{"formula": "tetragonal Li3PS4", "sg": "I-42m", "case": "-2% uniaxial strain along [110]", "xc": "DFT (PBEsol)", "a-axis length [Å]": 5.493, "unit cell dimension c [Å]": 10.10, "ρ [g/cc]": 1.961, "⟨dNN⟩ [Å]": 2.188, "shortest P–X distance (X in the first shell) [Å]": 2.053, "longest center-to-vertex distance in the P coordination polyhedron [Å]": 2.054}